{"formula": "β-Si3N4", "sg": "P63/m", "case": "interstitial H next to interstitial O, net spin 1 μB at charge -2 and 0 μB at charge -3, in a metastable form at charge -2", "xc": "HISS", "remark": "one charge is never the lowest (negative U); the pair isn't bound at some charges; such values missed their lab check", "Franck–Condon energy EFC in final charge state -2, from the ground-state geometry of initial charge state -3 [eV]": 1.55, "Huang–Rhys factor on the q = -2 potential energy surface, starting from the q = -3 structure": 24, "effective mode energy in charge state -2, one-dimensional -2/-3 configuration coordinate [meV]": 59, "Franck–Condon energy EFC in final charge state -3, from the ground-state geometry of initial charge state -2 [eV]": 2.04, "Huang–Rhys factor on the q = -3 potential energy surface, starting from the q = -2 structure": 23, "effective mode energy in charge state -3, one-dimensional -2/-3 configuration coordinate [meV]": 84}
{"formula": "monoclinic HfO2", "sg": "P21/c", "case": "N on O's site, on the O site with 3 Hf neighbours at a mean 2.08 Å, net spin 0 μB at charge +1 and 1 μB at charge 0", "xc": "HSE06", "remark": "one charge is never the lowest (negative U); a lower electronic state was found; such values missed their lab check", "Franck–Condon energy EFC in final charge state +1, from the ground-state geometry of initial charge state 0 [eV]": 2.23}
{"formula": "diamond cubic Si", "sg": "Fd-3m", "case": "S on Si's site next to interstitial H, net spin 0 μB at charge +1 and 1 μB at charge 0", "xc": "DD-r2SCAN", "remark": "depends on the cell's size; such values missed their lab check", "Franck–Condon energy EFC in final charge state +1, from the ground-state geometry of initial charge state 0 [eV]": 0.04, "Huang–Rhys factor on the q = +1 potential energy surface, starting from the q = 0 structure": 1.2, "effective mode energy in charge state +1, one-dimensional +1/0 configuration coordinate [meV]": 29, "Franck–Condon energy EFC in final charge state 0, from the ground-state geometry of initial charge state +1 [eV]": 0.03, "Huang–Rhys factor on the q = 0 potential energy surface, starting from the q = +1 structure": 1.1, "effective mode energy in charge state 0, one-dimensional +1/0 configuration coordinate [meV]": 27}
{"formula": "alpha-quartz silicon dioxide", "case": "Pd_Si center, N↑ − N↓ equivalent to 2 μB at q = 0 and 1 μB at q = -1, higher-lying local minimum at q = 0", "xc": "DD-r2SCAN", "remark": "a lower state was found; such values missed their lab check", "Franck–Condon energy EFC in final charge state 0, from the ground-state geometry of initial charge state -1 [eV]": 1.08, "Huang–Rhys factor on the q = 0 potential energy surface, starting from the q = -1 structure": 39, "effective mode energy in charge state 0, one-dimensional 0/-1 configuration coordinate [meV]": 21, "Franck–Condon energy EFC in final charge state -1, from the ground-state geometry of initial charge state 0 [eV]": 1.15, "Huang–Rhys factor on the q = -1 potential energy surface, starting from the q = 0 structure": 36, "effective mode energy in charge state -1, one-dimensional 0/-1 configuration coordinate [meV]": 24}
{"formula": "4H-silicon carbide", "case": "Ir_i center, N↑ − N↓ equivalent to 1 μB at q = +2 and 0 μB at q = +1, higher-lying local minimum at q = +2", "xc": "HSE06", "remark": "one charge is never the lowest (negative U); such values missed their lab check", "Franck–Condon energy EFC in final charge state +2, from the ground-state geometry of initial charge state +1 [eV]": 0.40, "Huang–Rhys factor on the q = +2 potential energy surface, starting from the q = +1 structure": 11, "effective mode energy in charge state +2, one-dimensional +2/+1 configuration coordinate [meV]": 30, "Franck–Condon energy EFC in final charge state +1, from the ground-state geometry of initial charge state +2 [eV]": 0.46, "Huang–Rhys factor on the q = +1 potential energy surface, starting from the q = +2 structure": 11, "effective mode energy in charge state +1, one-dimensional +2/+1 configuration coordinate [meV]": 35}
{"formula": "gallium(III) nitride", "case": "Pd_Ga center, μ_tot(q = +1) = 2 μB, μ_tot(q = 0) = 3 μB", "xc": "HSE06", "remark": "such values missed their lab check", "Franck–Condon energy EFC in final charge state +1, from the ground-state geometry of initial charge state 0 [eV]": 0.46, "Huang–Rhys factor on the q = +1 potential energy surface, starting from the q = 0 structure": 9.3, "effective mode energy in charge state +1, one-dimensional +1/0 configuration coordinate [meV]": 40, "Franck–Condon energy EFC in final charge state 0, from the ground-state geometry of initial charge state +1 [eV]": 0.52, "Huang–Rhys factor on the q = 0 potential energy surface, starting from the q = +1 structure": 10, "effective mode energy in charge state 0, one-dimensional +1/0 configuration coordinate [meV]": 42}